DFT results

At the r2SCAN level, a (011) slab of (NH4)2KSiF7 (P2_12_12_1, no. 19) (remark: perhaps lowered by a distortion) shows a surface energy of 0.27 J/m2.

At the r2SCAN level, a (10-11) slab of Y-Fe compound YFe3 (R-3m, no. 166) shows a surface energy of 1.72 J/m2.

According to r2SCAN, a (112) slab of La-Th-Co compound LaTh3Co8 (P-4m2, no. 115) has a surface energy of 1.37 J/m2.

According to r2SCAN, the (111) surface of Mo2MnRu3Al2 (Pn-3m) has a surface energy of 2.47 J/m2.

At the r2SCAN level, the (102) surface of BeInAl2SiN5 (Cc) shows a surface energy of 2.22 J/m2.

According to r2SCAN, the (211) surface of zinc-blende BP (F-43m) (remark: may be polar) has a surface energy of 2.45 J/m2.

According to r2SCAN+rVV10, a (100) slab of VPo2 (C2/m, no. 12) (remark: perhaps lowered by a distortion) has a surface energy of 0.61 J/m2.

At the r2SCAN level, a (110) slab of Sr-Ni compound SrNi5 (Cmcm, no. 63) shows a surface energy of 1.19 J/m2.

At the r2SCAN level, a (101) slab of Ca2Si (calcium silicide) (P4/nmm, no. 129) (remark: perhaps lowered by a distortion) shows a surface energy of 0.71 J/m2.

At the r2SCAN level, a (331) slab of Ti-V-Mn compound Ti2VMn (Fm-3m, no. 225) shows a surface energy of 2.04 J/m2.

At the r2SCAN level, a (100) slab of Sc-Co-Pd-In compound ScCoPdIn (P4/nmm, no. 129) shows a surface energy of 1.51 J/m2.

According to r2SCAN, a (0001) slab of U-Ti compound UTi (P6/mmm, no. 191) has a surface energy of 2.21 J/m2.

According to r2SCAN, a (001) slab of ScTi2N2 (scandium titanium nitride) (Immm, no. 71) has a surface energy of 2.06 J/m2.

According to r2SCAN, a (0001) slab of Ca3AgCoFe3O12 (R3, no. 146) has a surface energy of 0.99 J/m2.

According to r2SCAN, a (001) slab of Co-Pd-Pt compound Co6PdPt (P4/mmm, no. 123) has a surface energy of 1.93 J/m2.

At the r2SCAN level, a (111) slab of Ca-Y-Mn-Al compound Ca4Y2Mn3Al9 (C2/m, no. 12) shows a surface energy of 1.16 J/m2.

According to r2SCAN, a (101) slab of MgSc2ON2 (P2_1/m, no. 11) has a surface energy of 1.15 J/m2.

At the r2SCAN+rVV10 level, a (010) slab of C5H4 (Cm, no. 8) shows a surface energy of 0.12 J/m2.

At the r2SCAN level, a (110) slab of CaFe4As12 (calcium iron arsenide) (Im-3, no. 204) shows a surface energy of 1.09 J/m2.

At the r2SCAN level, a (211) slab of D03 Fe3Ga shows a surface energy of 2.03 J/m2.

According to r2SCAN, the (110) surface of CrIr2MoO10 (P1) has a surface energy of 0.82 J/m2.

According to r2SCAN, a (110) slab of AlPO4 (Pnma, no. 62) has a surface energy of 0.76 J/m2.

According to r2SCAN, the (112) surface of ScRuIr5SnB (Imm2) has a surface energy of 2.37 J/m2.

According to r2SCAN, a (01-13) slab of Ti2Al2C3O (P-3m1, no. 164) has a surface energy of 1.56 J/m2.